Computed values

Ru7Al [Fm-3m] (+4.5% shear strain between [110] and [001]) was studied in N12, where its tangential stress equals 7.964 GPa.

orthorhombic Bi5InSr2 [Cmmm] (shear strain of +6.75% between the [100] and [010] directions) was studied in r2SCAN, where its tangential stress equals 1.553 GPa.

Within PBEsol, monoclinic Nb13LiO33 [C2/m] (shear strain of +1.5% between the [100] and [010] directions) is found to have a tangential stress of 0.213 GPa.

Within r2SCAN, tetragonal Ga5RuU [P4/mmm] (shear strain of +2.4% between the [110] and [001] directions) (remark: not the ground state; doubtful) is found to have a tangential stress of 1.822 GPa.

Ga2NSb [P3m1] (+1.5% shear strain between [1-100] and [0001]) was studied in LDA, where its tangential stress equals 0.278 GPa.

tetragonal InCuBa2O3S [P4/nmm] (shear strain of +4.5% between the [110] and [001] directions) was studied in TPSS, where its tangential stress equals 1.957 GPa.

Within PBEsol, rhombohedral Be2SrNa2F8 [R-3m] (shear strain of +2.4% between the [11-20] and [1-100] directions) is found to have a tangential stress of 0.442 GPa.

Within r2SCAN, tetragonal NiIr3La2P4 [P-4m2] (shear strain of +1.2% between the [110] and [001] directions) is found to have a tangential stress of 1.069 GPa.

NaGaBi [C2/m] (+3.6% shear strain between [100] and [010]) was studied in r2SCAN (remark: doubtful: the cell may not be fully relaxed), where its tangential stress equals 0.202 GPa.

Within r2SCAN, Cr [Im-3m] (+4.5% shear strain between [001] and [110]) (remark: doubtful) is found to have a tangential stress of 4.541 GPa.

Within revTPSS, BaTiO3 [Amm2] (+1.5% shear strain between [010] and [100]) is found to have a tangential stress of 1.855 GPa.

inverse spinel Fe3O4 (shear strain of +4.5% between the [110] and [001] directions) was studied in r2SCAN (remark: doubtful: the cells may differ in a second way, such as a distortion that only some of them made, so their differences needn't come from the stated change), where its tangential stress equals 2.098 GPa.

rutile VO2 (shear strain of +1.5% between the [001] and [100] directions) was studied in HSE06, where its tangential stress equals 2.154 GPa.

Within MACE-MPA-0 (machine-learned potential), γ-WO3 (shear strain of +1.5% between the [010] and [001] directions) is found to have a tangential stress of 0.692 GPa.